Calculated properties

PET-MAD corrected by r2SCAN, by classical dynamics predicts that B2Ru5Ta3 (P4/mbm, tetragonal) (temperature: 1600) has an average coefficient of linear thermal expansion between 300 K and 1600 K from MD simulations using a DFT-corrected machine-learning potential of 7.8 10⁻⁶/K.